Calculated properties

non-crystalline GeSe, reaction Ge-Ge + HCl → Ge-Cl + H-Ge of one molecule with one Ge-Ge bond, at one 2.6 Å bond picked for a low transition state, with the attacked Ge bonded to 3 Se and 1 Ge, and the leaving Ge to 2 Se and 1 Ge at angles of 92° and 93° to the bond, in the product by r2SCAN+rVV10 (remark: a learned potential made the glass; the attacked bond doesn't fully break) -> distance from the attacked Ge to the leaving Ge 2.50 Å, distance from the attacked Ge to the molecule's Cl 2.39 Å, distance from the molecule's Cl to the transferred H 3.11 Å, distance from the leaving Ge to the transferred H 1.54 Å